Computed values

r2SCAN+rVV10 gives the etch step PF3(g) → F (on 1 Ga) + PF2 (on 1 As) (PF3 breaking its P-F bond) on (110) face of GaAs with no preadsorbed species (1.35 nm² cell) (remark: charges from the smooth valence density) a net atomic charge of the reacting Ga in the TS from Bader analysis of 1.01 e, a net atomic charge of the reacting As in the TS from Bader analysis of -0.60 e, a net atomic charge of the reacting P in the TS from Bader analysis of 1.78 e and a net atomic charge of the reacting F in the TS from Bader analysis of -0.74 e.
r2SCAN+rVV10 gives the reaction B(C2H5)3(g) → B(C2H5)2* + C2H5* (dissociative adsorption; B(C2H5)2 goes to the N atom and C2H5 to the Ga atom) at two top atoms that face each other across a trough (bare Ga and bare N) on clean GaN(10-10) (1.32 nm² cell) a QTAIM (Bader) charge of the reacting Ga atom at the transition state of 1.63 e, a QTAIM (Bader) charge of the reacting N atom at the transition state of -1.77 e, a QTAIM (Bader) charge of the reacting B atom at the transition state of 1.98 e and a QTAIM (Bader) charge of the reacting C atom at the transition state of -0.55 e.